Q: What does PET-OMAD-S (machine-learned potential) give for Sn3Si (P-4m2)?
A: The bulk modulus is 47 GPa.

Task: estimate the DFT-PBEsol result for Co (Fm-3m, cubic).
Answer: bulk modulus 237 GPa
In the lab, it shows a bulk modulus of 187 GPa (fcc).

Task: estimate the SevenNet-l3i5 (machine-learned potential) result for ordered SnTe1.5Se0.5 (R-3m, rhombohedral).
Answer: bulk modulus 20 GPa

Task: estimate the RPBE result for CoHf2 (Fm-3m).
Answer: bulk modulus 128 GPa

Task: estimate the EAM (force field) result for CuCo2Fe (P4/mmm, tetragonal).
Answer: bulk modulus 144 GPa

Q: What does PBE+D3 give for ordered Cd0.5Zn0.5S (P3m1, trigonal) (on the lattice of CdZnSe2)?
A: The bulk modulus is 32 GPa.

Task: estimate the PET-OMat-S (machine-learned potential) result for Au3Hf (R-3m, rhombohedral).
Answer: bulk modulus 141 GPa

Q: What does DFT-PBE give for C (Fd-3m, cubic)?
A: The bulk modulus is 436 GPa.
Experiment gives C (Fd-3m) a bulk modulus of 440 GPa (diamond).